Calculations on ErSi (Cmcm) (partner: Al(001)) with r2SCAN yield a work of adhesion to Al(001) by r2SCAN of 1.87 J/m², a wetting ratio with Al(001) by r2SCAN of 0.87 and an energy of the interface with Al(001) by r2SCAN of 0.38 J/m².
Calculations on CTaV (#156) (partner: Al(001)) with r2SCAN yield a work of adhesion to Al(001) by r2SCAN of 3.05 J/m² and a wetting ratio with Al(001) by r2SCAN of 1.42.